Simulation summary

At the GGA-PBE level, Cs4 Mn1 Pb1 S4 (I-4) shows a maximum local magnetic moment of 3.87 Bohr magnetons, a spontaneous magnetization of 0.00 T and an energy of the lowest non-ferromagnetic order relative to the ferromagnetic state of -33 meV per magnetic atom.